Compound; Case; Functional; Result
AlCl3 adsorbed on Al/Ni-terminated NiAl(110) precovered with 8.5 CO per nm²; 0.94 nm² cell; rev-vdW-DF2; "shortest adsorbate-to-substrate Cl–Al bond distance 2.65 angstrom; maximum Al-Cl bond length within the adsorbate 2.19 angstrom"
AlH(CH3)2Cl on Al-terminated Ni2Al3(10-11); -; rev-vdW-DF2; "shortest adsorbate-to-substrate Cl–Al bond distance 2.40 angstrom; shortest adsorbate-to-substrate H–Al bond distance 1.70 angstrom; Al-C bond length of the adsorbed species 1.96 angstrom; Al-Cl bond length of the adsorbed species 2.31 angstrom; Al-H bond length of the adsorbed species 1.70 angstrom"